Computed values

Compound & Space group & Theory & Remark & Mixing energy relative to MgZn4Te5 and MgCd4Te5 in the I-4 structure [meV atom⁻¹] \\
\hline
triclinic ordered Mg0.2Zn0.6Cd0.2Te & P1, triclinic & LDA & doubtful: it includes the strain energy of another functional's geometry & 1.397 \\